Computed values

Q: What does DFT-r2SCAN give for Cu2(AsO4)F (space group C2/c)?
A: The energy above the convex hull of competing phases is 22 meV/atom.

Q: What does r2SCAN fit to orders give for orthorhombic AlCrVS4 (space group Pmc21) (transition: Néel)?
A: The Weiss constant from a fit to ordered spin states is -329 K.